Calculated properties

We ran PBEsol on orthorhombic barium orthogermanate (Ama2, orthorhombic) and found that its ΔE_f is -2.54 eV per atom.

We ran r2SCAN+SOC on orthorhombic YScTi2V2Ir4 (C222, orthorhombic) and found that its ΔE_f is -0.74 eV per atom.

When rhombohedral Y4AuCu2Zn (R-3m, rhombohedral) is calculated with r2SCAN, the ΔE_f is -0.46 eV per atom.

We ran PBEsol on tetragonal Cs2CaI4 (I4/mmm, tetragonal) and found that its ΔE_f is -1.78 eV per atom.

We ran BEEF-vdW on WMo4S10 (Cm) (remark: doubtful: it includes the strain energy of another functional's geometry) and found that its ΔE_f is -0.88 eV per atom.

We ran LDA on monoclinic Cu4Si2SeS5 (Cm, monoclinic) (remark: doubtful: it includes the strain energy of another functional's geometry) and found that its ΔE_f is -0.48 eV per atom.

We ran LDA on orthorhombic Mg6Sn5Bi (Immm, orthorhombic) (remark: doubtful: it includes the strain energy of another functional's geometry) and found that its ΔE_f is -0.08 eV per atom.

When rhombohedral Ca4Au3Bi (R-3m, rhombohedral) is calculated with HSE06, the ΔE_f is -0.78 eV per atom.

We ran SevenNet-0 (machine-learned potential) on rhombohedral Ca3Ni8In (R3m, rhombohedral) and found that its ΔE_f is -0.21 eV per atom.

We ran r2SCAN on orthorhombic SrNiIn4 (Cmcm, orthorhombic) and found that its ΔE_f is -0.39 eV per atom.

When trigonal LiSrZnF6 (P312, trigonal) is calculated with PBEsol, the ΔE_f is -2.71 eV per atom.

When Cu2W2O7 (P-1) is calculated with r2SCAN+rVV10 (remark: doubtful: it includes the strain energy of another functional's geometry), the ΔE_f is -1.77 eV per atom.